Computed values

r2SCAN+rVV10 predicts that InGeTe2 in R-3m, rhombohedral has a magnetic moment per atom of 0.00 μ_B/atom.
DFT-r2SCAN predicts that AlCuCs2Cl5F in P-1, triclinic has a shear modulus G of 4 GPa and a Young's modulus of elasticity of 9 GPa.
the study of doping limits (r2SCAN, against HSE06's band edges) predicts that thoreaulite (Ta2SnO6) has an E_F − E_V at the p-type doping limit of 0.70 eV and an n-type doping limit (E_CBM − E_F) of 0.83 eV.
DFT-r2SCAN gives Al5LiTe8 in P-42m, tetragonal an average volume per atom of 31.8 A^3/atom.